According to r2SCAN, monoclinic SrNd2Ga2O7 [#14] has a V/N of 15.5 Å^3/atom.